According to r2SCAN, orthorhombic LaYNi2Au in Amm2, orthorhombic ((1,1) superlattice) has a mean distance from Y to its 10 nearest neighbours of 3.021 Å.